Q: What does DFT-r2SCAN give for CuRuNb in I4mm, no. 107?
A: The density of electronic states g(E) within roughly 0.4 eV on either side of the Fermi level is 0.625 states/eV per atom.

Q: What does DFT-PBEsol give for a La-for-Eu substitution (La_Eu) (site 1 of 2) in Eu₂GeSe₄ in P2₁, no. 4 (1/8 substitution)?
A: The density of electronic states g(E) within roughly 0.4 eV on either side of the Fermi level is 2.045 states/eV per atom, the spin polarisation near the Fermi level is 96.16 %, the net μ_spin per cell is 48 Bohr magnetons and the largest on-site spin moment is 6.757 Bohr magnetons.